DFT results

HSE run on Lu₂CI₂ (P3̄m1, No. 164) finished: calculated direct gap Eg^dir = 1.79 eV